First-principles data

amorphous In-Zn mixed oxide with a molar In-to-Zn ratio of 1:2, Zn atom (bonded to 4 O; 3.85 Å from the defect) at an O vacancy holding two H (charge 0; as two H on metals; the missing O was bonded to 2 In and 2 Zn; nearest metals Zn at 1.9 Å, In at 2.4 Å, Zn at 2.6 Å, In at 2.8 Å and Zn at 3.0 Å) / DFT-r2SCAN (remark: not checked against measurements; a learned potential made the glass; with the core hole its sign may differ) / Zn 1s binding energy shift without final-state effects, relative to the Zn average in the defect-free film: -0.12 eV / ΔE_B(Zn 1s, initial state) with respect to the same site in the defect-free cell: -0.06 eV